Simulation summary

With HSE06, we obtain for rhombohedral SrBe<sub>2</sub>(PO<sub>4</sub>)<sub>2</sub> (R3, #146) a calculated least direct gap of 6.53 eV.
Calculations on orthorhombic GdRuO<sub>3</sub> (Pnma, #62) with r²SCAN yield an energy of formation of -2.38 eV/atom.